First-principles data

Crystal	Space group	Theory	Largest screened d-shell local moment in the paramagnetic phase [μB]	Largest unscreened (instantaneous) d-shell local moment [μB]	Quasiparticle mass enhancement 1/Z
tetragonal CoAlGe	P4/nmm	PBEsol+DMFT	0.268	1.354	1.465